Simulation summary

V6SiC4 (space group Cmcm)
functional: r2SCAN
total magnetic moment per atom: 0.00 Bohr magnetons per atom

Sr16Co7ScNb8O48 (space group Fm-3m)
functional: HSE06
total magnetic moment per atom: 0.00 Bohr magnetons per atom

SrCa2As2 (space group P-3m1)
functional: r2SCAN
total magnetic moment per atom: 0.00 Bohr magnetons per atom

SrIn2Se2S2 (space group Fddd)
functional: r2SCAN+rVV10
total magnetic moment per atom: 0.00 Bohr magnetons per atom

BaCu2V2O8 (space group I-42d)
functional: r2SCAN+U
total magnetic moment per atom: 0.00 Bohr magnetons per atom

Ru2IrO6 (space group P321)
functional: r2SCAN
total magnetic moment per atom: 0.09 Bohr magnetons per atom

Ba(C2H2O4)(C2O4)·2H2O (space group C2/c)
functional: r2SCAN
total magnetic moment per atom: 0.00 Bohr magnetons per atom

Cd2ZnTe2Se (space group Cmc21)
functional: HSE06
total magnetic moment per atom: 0.00 Bohr magnetons per atom

monoclinic Sr2CdWO6
functional: r2SCAN
total magnetic moment per atom: 0.00 Bohr magnetons per atom

thulium oxysulfide (space group P-3m1)
functional: HSE06
remark: 4f moments left out
total magnetic moment per atom: 0.00 Bohr magnetons per atom

Zr4SiAs (space group P4/mcc)
functional: r2SCAN
total magnetic moment per atom: 0.00 Bohr magnetons per atom

CsAg3Se2 (space group C2/m)
functional: HSE06
total magnetic moment per atom: 0.00 Bohr magnetons per atom